Simulation summary

According to HSE06 with r²SCAN's spin-orbit shift, WTe₂/MoTeS bilayer (remark: unreliable, as it has next to no gap) has a calculated energy gap of MoTeS of 1.49 eV and a calculated energy gap of WTe₂ of 1.14 eV.
According to HSE06 with r²SCAN's spin-orbit shift, CdPSe3 on WSeTe has a calculated energy gap of WSeTe of 1.49 eV and a calculated energy gap of CdPSe₃ of 2.37 eV.
According to HSE06 with r²SCAN's spin-orbit shift, SnO/MgAl₂S₄ bilayer has a calculated energy gap of MgAl₂S₄ of 3.02 eV and a calculated energy gap of SnO of 3.96 eV.
At the HSE06 with r²SCAN's spin-orbit shift level, PtSeTe/HfS₂ bilayer (remark: unreliable, as it has next to no gap) shows a calculated energy gap of HfS₂ of 2.01 eV and a calculated energy gap of PtSeTe of 1.13 eV.
According to HSE06 with r²SCAN's spin-orbit shift, PtSSe on Mo0.25W0.75Te2 has a calculated energy gap of Mo₀.₂₅W₀.₇₅Te₂ of 1.22 eV and a calculated energy gap of PtSSe of 2.11 eV.
According to HSE06 with r²SCAN's spin-orbit shift, HgI₂/ZrSe₃ bilayer has a calculated energy gap of ZrSe₃ of 1.22 eV and a calculated energy gap of HgI₂ of 2.56 eV.
At the HSE06 with r²SCAN's spin-orbit shift level, PtTe2 on Mo0.75W0.25Se2 shows a calculated energy gap of Mo₀.₇₅W₀.₂₅Se₂ of 1.78 eV and a calculated energy gap of PtTe₂ of 0.646 eV.
At the HSE06 with r²SCAN's spin-orbit shift level, MoSi₂N₄/arsenene bilayer shows a calculated energy gap of arsenene of 2.12 eV and a calculated energy gap of MoSi₂N₄ of 2.40 eV.
At the HSE06 with r²SCAN's spin-orbit shift level, LaOI on MoTe2 shows a calculated energy gap of MoTe₂ of 1.37 eV and a calculated energy gap of LaOI of 4.50 eV.
According to HSE06 with r²SCAN's spin-orbit shift, HfSeS/WSeS bilayer has a calculated energy gap of WSeS of 1.90 eV and a calculated energy gap of HfSeS of 1.41 eV.
According to HSE06 with r²SCAN's spin-orbit shift, GaS/PtTeS bilayer has a calculated energy gap of PtTeS of 1.23 eV and a calculated energy gap of GaS of 3.30 eV.
According to HSE06 with r²SCAN's spin-orbit shift, PbI2 on Mo0.5W0.5Te2 has a calculated energy gap of Mo₀.₅W₀.₅Te₂ of 1.29 eV and a calculated energy gap of PbI₂ of 2.54 eV.
According to HSE06 with r²SCAN's spin-orbit shift, BiClTe/BiOBr bilayer has a calculated energy gap of BiOBr of 3.08 eV and a calculated energy gap of BiClTe of 1.54 eV.
According to HSE06 with r²SCAN's spin-orbit shift, Mo0.25W0.75Te2 on WS2 has a calculated energy gap of WS₂ of 2.04 eV and a calculated energy gap of Mo₀.₂₅W₀.₇₅Te₂ of 1.22 eV.
At the HSE06 with r²SCAN's spin-orbit shift level, PtTe₂/HfSe₂ bilayer (remark: unreliable, as it has next to no gap) shows a calculated energy gap of HfSe₂ of 1.13 eV and a calculated energy gap of PtTe₂ of 0.646 eV.
At the HSE06 with r²SCAN's spin-orbit shift level, GaS/WSeS bilayer shows a calculated energy gap of WSeS of 1.90 eV and a calculated energy gap of GaS of 3.30 eV.